At the dielectric-dependent r2SCAN hybrid on r2SCAN geometries level, Ti on Si's site at the Si core of the basal 30° Shockley partial in SiC [P63mc] (4H polytype, Burgers vector 1/3⟨1-100⟩, line along ⟨11-20⟩, glide plane (0001), core structure: glide set, with its core atoms paired along the line, one defect per 12.3 Å of line) (remark: the same calculation in r2SCAN missed its lab check in Si) shows a defect–dislocation binding energy for q = 0, positive for attraction of 0.64 eV. At the HSE06 on r2SCAN geometries level, interstitial nickel atom at the Frank partial dislocation bounding an extrinsic stacking fault in cubic Si [Fd-3m, #227] (Burgers vector 1/3⟨111⟩, line along ⟨110⟩, fault plane (111), core structure: 5/7 ring, with every atom fourfold, one defect per 15.4 Å of line) (remark: the same calculation in r2SCAN missed its lab check) shows a binding energy to the dislocation (positive = attractive) at a Fermi level 0.19 eV above the VBM of 0.71 eV and a binding energy to the dislocation (positive = attractive) at a Fermi level 0.8 eV above the VBM of 0.71 eV. At the r²SCAN level, H_i at the As-terminated core of the 90° Shockley partial in cubic GaAs [F-43m, #216] (Burgers vector 1/6⟨112⟩, line along ⟨110⟩, glide plane (111), core structure: glide set, with the double-period reconstruction, one defect per 16.0 Å of line) (remark: this method missed its lab check in Si; includes the potential of a charged line, which depends on the cell) shows a binding energy to the dislocation (positive = attractive) at a Fermi level 0.2 eV above the VBM of 0.76 eV and a binding energy to the dislocation (positive = attractive) at a Fermi level 0.82 eV above the VBM of 2.00 eV.